1. CaRuO₂Te in P4/mmm: WC computed band gap 0.0 eV
2. ordered MgSe₀.₂₅Te₀.₇₅ in P-4m2, +1.5% biaxial strain in the (100) plane: HSE06@PBE computed band gap 2.8 eV